crystal	symmetry	theory	remark	ΔH_mix relative to Sn₄GeC₃ (P-43m) and Zr₄GeC₃ (P-43m) [meV atom⁻¹]
Zr₃SnGeC₃	R3m	PET-MAD-S 1.6 (machine-learned potential)	doubtful: the cell and its end members may not have kept one structure	59.64